When substitutional Cr (Cr_Si) in diamond cubic Si (Fd-3m) (net spin moment: 2 μB for charge 0, 3 μB for charge -1) is calculated with HISS (remark: may be a broken-symmetry spin state; from an extrapolated curve; such barriers missed their lab check, and real ones can be far lower), the ΔEb for electron capture, q = 0 (classical, from potential energy curves along the configuration coordinate) is 0.11 eV.
We ran HSE06 on a P substitutional on N (P_N) in β-Si3N4 (N site with Si coordination number 3 and average bond distance 1.74 Å, supercell moment 1 μB for charge +1, 0 μB for charge 0, metastable atomic arrangement for charge +1) (remark: one charge is never the lowest (negative U); one vibration describes it poorly; from an extrapolated curve; such barriers missed their lab check, and real ones can be far lower) and found that its classical hole-capture energy barrier from the crossing of the configuration-coordinate curves, initial charge 0 is 0.02 eV and its Marcus hole-capture barrier, q = 0 is 0.01 eV.
We ran DD-r2SCAN on a Co substitutional on Hf (Co_Hf) in monoclinic HfO2 (P21/c) (μ_tot(q = +2) = 3 μB, μ_tot(q = +1) = 2 μB, q = +2 in a metastable atomic configuration) (remark: the same atoms are lower as another defect; the spin is unsure; the carrier changes its orbital on the way; the host also self-traps holes; from an extrapolated curve; such barriers missed their lab check, and real ones can be far lower) and found that its classical hole-capture energy barrier from the crossing of the configuration-coordinate curves, initial charge +1 is 0.07 eV and its Marcus hole-capture barrier, q = +1 is 0.08 eV.
When the vacancy–Li complex (V_N–Li_Ga) in wurtzite GaN (P63mc) (μ_tot(q = 0) = 1 μB, μ_tot(q = -1) = 0 μB, q = -1 in a metastable atomic configuration) is calculated with HSE06 (remark: one charge is never the lowest (negative U); such barriers missed their lab check, and real ones can be far lower), the ΔEb for electron capture, q = 0 (classical, from potential energy curves along the configuration coordinate) is 0.23 eV, the ΔEb for e⁻ capture (Marcus), initial charge state 0 is 0.28 eV and the Marcus hole-capture barrier, q = -1 is 0.02 eV.